Calculated properties

[DFT (PBEsol)] hcp Al: density of states within about 0.4 eV of the Fermi energy = 0.426 states/eV per atom